First-principles data

threefold F beside Y in HfO2, 2 nm on 1.4 nm of SiO2 with a dipole of +0.2 V | VASP (PBEsol, Makov-Payne) | EB: 0.518 eV | log₁₀(ΔVth/mV): -0.711 | log10 of the gate leakage current density in A/cm²: -3.63 | log10 of the random telegraph noise in µV: 1.88